Crystal & Symmetry & Theory & Result \\
\hline
Ta3W2Mo & P4/mmm & r²SCAN & nearest neighbours (Ta–Mo) 2.79 Å; nearest neighbours (Ta–W) 2.79 Å \\
ordered Ba$_{0.5}$Ca$_{0.5}$MgIn$_2$ & R$\bar{3}$m & r²SCAN & nearest neighbours (Mg–In) 2.95 Å; nearest neighbours (Ca–In) 3.25 Å; nearest neighbours (Ba–In) 3.64 Å \\
Ag4 Ba3 In2 & C2/m & r²SCAN & nearest neighbours (Ag–In) 2.81 Å; nearest neighbours (Ba–Ag) 3.39 Å \\
Pd5Au5In2 & C2/m & r²SCAN & nearest neighbours (Pd–In) 2.80 Å; nearest neighbours (Pd–Au) 2.83 Å \\
thulium triiodide & C2/m & r²SCAN+rVV10 & nearest neighbours (Tm–I) 2.98 Å \\
Au1 Br6 Cs2 Pd1 & I4/mmm & r²SCAN+rVV10 & nearest neighbours (Pd–Br) 2.50 Å; nearest neighbours (Au–Br) 2.61 Å; nearest neighbours (Cs–Br) 3.72 Å \\
BaSb2F8 & C2/m & r²SCAN+rVV10 & nearest neighbours (Sb–F) 1.98 Å; nearest neighbours (Ba–F) 2.65 Å \\
H1 K3 O1 S4 W1 & Pmn2$_1$ & r²SCAN+rVV10 & nearest neighbours (H–S) 1.35 Å; nearest neighbours (W–O) 1.75 Å; nearest neighbours (W–S) 2.21 Å; nearest neighbours (K–O) 2.69 Å \\
Hf1 Mn1 Ru2 & P4/mmm & r²SCAN & nearest neighbours (Hf–Ru) 2.71 Å; nearest neighbours (Mn–Ru) 2.71 Å \\
Ag1 O2 Rb5 S1 & P4/mmm & r²SCAN+rVV10 & nearest neighbours (Ag–O) 2.00 Å; nearest neighbours (Rb–O) 2.70 Å; nearest neighbours (Rb–S) 3.56 Å \\
Bi1 Sb1 Se2 Y4 & P2/m & r²SCAN+rVV10 & nearest neighbours (Y–Se) 2.92 Å; nearest neighbours (Y–Sb) 3.04 Å; nearest neighbours (Y–Bi) 3.07 Å \\
A-site-ordered perovskite Mn4Cu3SmO12 & - & r²SCAN+U & nearest neighbours (Mn–O) 1.93 Å; nearest neighbours (Cu–O) 1.95 Å; nearest neighbours (Sm–O) 2.54 Å \\